Na₁₃Ca₂U₂P₃ (sodium calcium uranium phosphide) (space group P3̄m1, no. 164) | r2SCAN meta-GGA | density: 2.22 g/cm³ | energy above competing phases: 38 meV/atom | cohesive energy: 2.37 eV/atom | states at Fermi level: 0.45 per eV per atom